Simulation summary

1. Pb2Si6C7Ge [P3m1, No. 156], (0001)-plane biaxial strain: -1.2%: rev-vdW-DF2 relative change in the (0001) interplanar spacing 0.170 %
2. BaLaFe2O6 [Fm-3m]: r2SCAN (remark: doubtful) mean atomic volume 12.0 A^3/atom
3. MnCo2Pd [P4mm, No. 99]: PBE electronic density of states near the Fermi level (within about 0.2 eV) 0.743 states/eV per atom, average vF 3.041 10⁵ m/s, spin polarization P close to the Fermi level -51.41 %, max. atomic spin moment ms 3.513 Bohr magnetons
4. BiSb3Se6, 2D sheet, both in-plane lattice constants changed by +1.5%: WC electron affinity 5.36 eV
5. BaTi2FeF11 [I4/m]: PBE+U a-axis lattice constant 8.095 Å, c-axis length 11.37 Å
6. AgInSn2 [P-6m2, No. 187], -3% strain along [11-20], no Poisson relaxation: LDA tension-positive uniaxial stress -2.326 GPa
7. beta-CoAl: r2SCAN+rVV10 electronic density of states near the Fermi level (within about 0.2 eV) 0.395 states/eV per atom, average vF 3.177 10⁵ m/s, polycrystalline shear modulus in the Voigt-Reuss-Hill approximation 136.2 GPa, Young's modulus (Voigt–Reuss–Hill average) 333.8 GPa, C11 337.6 GPa, C12 134.6 GPa; vs measured: Young's modulus = 300 GPa
8. Al2PAs [R3m, No. 160], uniaxial [11-20] strain of +1.5%: GFN1-xTB (tight binding) (remark: without LO-TO splitting) highest-frequency Γ mode without LO–TO splitting 391 cm-1
9. HgZnS2 [P6_3mc, No. 186], uniaxial [1-100] strain of +2.25%: PBE+D3(BJ) directionally averaged hole effective mass (harmonic mean) 0.225 m₀, elastic strain energy 1.445 meV/atom, tension-positive uniaxial stress 0.917 GPa
10. Pb3HfSnO7 [I4mm, No. 107]: MACE-MPA-0 (machine-learned potential) mean atomic volume 15.3 A^3/atom
11. Sc5Ni4Si6 [Immm, No. 71]: PBE a-axis lattice constant 3.908 Å, unit-cell edge length b 9.058 Å, c-axis length 13.05 Å
12. SrCaRu2O6 [P4/mmm]: PBEsol mean atomic volume 11.8 A^3/atom